Calculations on the gas-phase reaction CoCp(CO)(PEt3) → CoCp(CO) + PEt3 with ωB97M(2)//PBE0-D3(BJ) (remark: this method missed its lab check; far from the other functionals) yield a bond-breaking enthalpy at 298 K of 322.5 kJ/mol.
With ωB97M(2)//PBE0-D3(BJ), we obtain for the gas-phase reaction Ta(NtBu)H3 → Ta(NtBu)H2 + H (remark: not checked against measurements) a bond-breaking enthalpy at 298 K of 338.0 kJ/mol.
Calculations on the gas-phase reaction SiCl3 → SiCl2 + Cl with CCSD(T)//PBE0-D3(BJ) yield a bond-breaking enthalpy at 298 K of 267.5 kJ/mol.
Calculations on the gas-phase reaction FeCpI(CO)2 → FeCp(CO)2 + I with CCSD(T)//PBE0-D3(BJ) (remark: a large T1 diagnostic) yield a bond-breaking enthalpy at 298 K of 217.7 kJ/mol.
Calculations on the gas-phase reaction ScCl3(NHMe2) → ScCl3 + HNMe2 with ωB97M(2)//PBE0-D3(BJ) (remark: not checked against measurements) yield a bond-breaking enthalpy at 298 K of 179.8 kJ/mol.
With PBE0-D3(BJ), we obtain for the gas-phase reaction La(hmds)3 → La(hmds)2 + hmds (hmds: bis(trimethylsilyl)amido) (remark: not checked against measurements) a bond-breaking enthalpy at 298 K of 482.6 kJ/mol and a ΔS(298 K, 1 bar) for the reaction of 245 J/(mol K).
With ωB97M(2)//PBE0-D3(BJ), we obtain for the gas-phase reaction In(iPr)3 → In(iPr)2 + iPr (remark: not checked against measurements) a bond-breaking enthalpy at 298 K of 223.6 kJ/mol.
With r2SCAN-D4//PBE0-D3(BJ), we obtain for the gas-phase reaction GeBr3 → GeBr2 + Br a bond-breaking enthalpy at 298 K of 163.3 kJ/mol.
With ωB97M-V//PBE0-D3(BJ), we obtain for the gas-phase reaction BBr3(thf) → BBr3 + THF (thf: tetrahydrofuran) (remark: this method missed its lab check) a bond-breaking enthalpy at 298 K of 84.9 kJ/mol, a reaction free energy at 298 K and 1 bar of 33 kJ/mol, a reaction free energy at 500 K and 1 bar of -4 kJ/mol and a reaction free energy at 700 K and 1 bar of -39 kJ/mol.
Calculations on the gas-phase reaction Al(SiH3)3 → Al(SiH3)2 + SiH3 with ωB97M-V//PBE0-D3(BJ) (remark: not checked against measurements) yield a bond-breaking enthalpy at 298 K of 283.6 kJ/mol, a reaction free energy at 298 K and 1 bar of 243 kJ/mol, a reaction free energy at 500 K and 1 bar of 214 kJ/mol and a reaction free energy at 700 K and 1 bar of 185 kJ/mol.
Calculations on the gas-phase reaction BH2(NMe2) → BH(NMe2) + H with ωB97M(2)//PBE0-D3(BJ) (remark: not checked against measurements) yield a bond-breaking enthalpy at 298 K of 446.3 kJ/mol.
Calculations on the gas-phase reaction Ge(NMe2)3(OiPr) → Ge(NMe2)3 + OiPr with ωB97M(2)//PBE0-D3(BJ) (remark: not checked against measurements) yield a bond-breaking enthalpy at 298 K of 392.7 kJ/mol.
With ωB97M(2)//PBE0-D3(BJ), we obtain for the gas-phase reaction NbF4(NCO) → NbF4 + NCO (remark: not checked against measurements) a bond-breaking enthalpy at 298 K of 376.9 kJ/mol.
With CCSD(T)//PBE0-D3(BJ), we obtain for the gas-phase reaction BBr3(NHMe2) → BBr3 + HNMe2 a bond-breaking enthalpy at 298 K of 151.0 kJ/mol.
Calculations on the gas-phase reaction ZrCl3(OiPr) → ZrCl3 + OiPr with PBE0-D3(BJ) (remark: not checked against measurements) yield a bond-breaking enthalpy at 298 K of 480.0 kJ/mol and a ΔS(298 K, 1 bar) for the reaction of 162 J/(mol K).
Calculations on the gas-phase reaction WF5(NCO) → WF5 + NCO with PBE0-D3(BJ) (remark: not checked against measurements) yield a bond-breaking enthalpy at 298 K of 363.1 kJ/mol and a ΔS(298 K, 1 bar) for the reaction of 195 J/(mol K).